Computed values

Within r²SCAN, monoclinic Ag₆Se₂S (space group C2/c) (remark: elastically unstable) is found to have a second-order elastic constant C11 of 45.8 GPa, a second-order elastic constant C12 of 15.1 GPa, a second-order elastic constant C13 of 22.7 GPa, a second-order elastic constant C22 of 31.0 GPa, a second-order elastic constant C23 of 20.0 GPa and a second-order elastic constant C33 of 40.2 GPa.